First-principles data

Formula	System	Functional	Remark	Anisotropic component (A∥ − A_iso)/2 of the ⁹¹Zr hyperfine tensor [MHz]
monoclinic ZrO2	vacancy–Cl defect pair (V(O)–Cl(O)), charge -2, spin 1/2, on the O site with 4 Zr at a mean 2.21 Å and the O site with 3 Zr at a mean 2.09 Å, about C1 symmetry, nucleus: Zr with 6 O at 2.06 to 2.26 Å, 3.47 Å from the atom with the most spin	DD-PBE0 on HSE06 geometries	hardly checked against measurements for such a metal; the orbital term is left out, and may be large; the isotropic part lacks core polarization	-4.33